{"compound": "ClHSTl₂", "space_group": "P4mm, No. 99", "method": "r2SCAN", "min. optical phonon freq. at Γ (imag. as negative) [cm⁻¹]": -179.8, "one-third of the trace of the high-frequency dielectric tensor": 5.406}
{"compound": "Si₂Ta₃Ti", "space_group": "Fmm2, No. 42", "system": "(001)-plane biaxial strain: +1%", "method": "PBEsol", "min. optical phonon freq. at Γ (imag. as negative) [cm⁻¹]": 110.1}
{"compound": "CdMg₄O₆Zn", "space_group": "C2/m, No. 12", "method": "SevenNet-0+D3(BJ) (machine-learned potential)", "min. optical phonon freq. at Γ (imag. as negative) [cm⁻¹]": 118.0}
{"compound": "BS", "space_group": "P3̄m1, No. 164", "method": "r2SCAN+D3(BJ)", "min. optical phonon freq. at Γ (imag. as negative) [cm⁻¹]": 210.8}
{"compound": "YScCO", "space_group": "P63mc", "method": "HSE06", "min. optical phonon freq. at Γ (imag. as negative) [cm⁻¹]": 81.52}
{"compound": "Ba₂FeLuO₆", "space_group": "Fm3̄m, No. 225", "method": "PBEsol", "remark": "not the ground state", "min. optical phonon freq. at Γ (imag. as negative) [cm⁻¹]": 118.9}
{"compound": "KO₂RbTl₂", "space_group": "Cm, No. 8", "method": "r2SCAN", "min. optical phonon freq. at Γ (imag. as negative) [cm⁻¹]": 51.18, "one-third of the trace of the high-frequency dielectric tensor": 4.541, "orientationally averaged refractive index in the long-wavelength limit": 2.131}
{"compound": "KSbZn", "space_group": "F4̄3m, No. 216", "method": "LDA", "min. optical phonon freq. at Γ (imag. as negative) [cm⁻¹]": 131.1}
{"compound": "Al₂PSb", "space_group": "P3m1, No. 156", "system": "(0001)-plane biaxial strain: +1%", "method": "PBEsol", "min. optical phonon freq. at Γ (imag. as negative) [cm⁻¹]": 64.75}
{"compound": "C₃HfTaV", "space_group": "P3̄m1, No. 164", "method": "PET-OMAD-S (machine-learned potential)", "min. optical phonon freq. at Γ (imag. as negative) [cm⁻¹]": 73.48}
{"compound": "K₂SSbScTe₃", "space_group": "Pm, No. 6", "system": "-2.4% axial strain in the [001] direction", "method": "r2SCAN", "min. optical phonon freq. at Γ (imag. as negative) [cm⁻¹]": 48.90, "one-third of the trace of the high-frequency dielectric tensor": 8.406, "orientationally averaged refractive index in the long-wavelength limit": 2.899}
{"compound": "GaSSeTl", "space_group": "P6₃mc, No. 186", "method": "PET-MAD-S 1.6+D3(BJ) (machine-learned potential)", "min. optical phonon freq. at Γ (imag. as negative) [cm⁻¹]": 18.06}